DFT results

When free holes in NiMoP2 (P63/mmc) is calculated with r²SCAN + spin-orbit coupling (remark: The undoped crystal's own electrons and holes change the coefficient by 10 μV/K or more up to 10²¹ per cm³ at 300 K, up to 10²¹ at 600 K and up to 10²¹ at 900 K, and the second set's often at heavier doping and lower temperature too. Those values, of which some even have their sign reversed, hang on the overlap, and on giving electrons and holes the same relaxation time. r2SCAN can close a real gap. HSE06 gives these bands no gap), the S (300 K, doping 1e+18 cm⁻³) is -1 uV/K, the S (300 K, doping 1e+19 cm⁻³) is -1 uV/K and the S (300 K, doping 1e+20 cm⁻³) is -1 uV/K.
When HgCa2NaF8 (Pmmm) is calculated with r²SCAN shifted to the HSE06 gap, the α at 589 nm (direct transitions only) is 9.8 per μm.
When RhMn5 (Cmmm) is calculated with r²SCAN + spin-orbit coupling, the magneto-crystalline anisotropy energy density K_MCA is 0.29 MJ/m³, the magnetic anisotropy ΔE is 0.031 meV per magnetic atom, the anisotropy field B_a is 1.6 T, the magnetic hardness parameter κ is 1.35 and the upper bound on (BH)_max is 40 kJ/m³.
We ran DFT (r2SCAN) on IrTiBa4O8 (Cmmm) and found that its magnitude of m_s(Ir) with SOC is 0.06 μB.
We ran DFT (r2SCAN) on ZrTaPt4 (C2/m) and found that its Ta-site field-gradient asymmetry parameter is 0.51.
When a tantalum-on-gallium substitution (Ta_Ga) in ZnInGaO4 (indium gallium zinc oxide) (R3m) (optimal growth conditions for forming the defect) is calculated with r²SCAN with HSE06 band edges (remark: further charges may be stable), the ΔH_f (E_F = E_VBM + E_g/2) is -1.17 eV.
We ran DFT (r2SCAN) on AuCuPt2 (R-3m) and found that its principal component of the electric field gradient at the gold site is 1.71 ×10²¹ V/m², its Au-site field-gradient asymmetry parameter is 0.00, its Au quadrupolar coupling magnitude is 22.6 MHz and its highest nuclear quadrupole resonance frequency of gold is 11.3 MHz.
When the interface between amorphous Ti0.9Ta0.1O2.05 and 4H-SiC is calculated with r²SCAN with hybrid band edges (remark: a learned potential made the glass; this method failed a lab check: barrier for electrons), the band offset CBM(Ti0.9Ta0.1O2.05) − CBM(4H-SiC) is -0.187 eV.